Calculated properties

At the DFT (r2SCAN) level, Sn segregated at the Σ5 (310)[001] symmetric tilt grain boundary in bcc W (substitutional at the most compressed W site, one solute per 0.79 nm²) (remark: this method missed its lab check) shows an impurity segregation energy with respect to the substitutional position in bulk W (negative = attractive) of 0.00 eV.
According to DFT-PBEsol, Cu at the coincidence interface of W(001) with TiN(001) (one solute atom per 0.80 nm², matched at 8:9 surface cells, rotated by 45°, TiN strained by -0.2% and -0.2%) (remark: not checked against measurements; an idealized interface, with no sites tried inside the TiN) has an energy change on moving the solute from a substitutional site in bulk W to the most stable segregation site of -2.36 eV.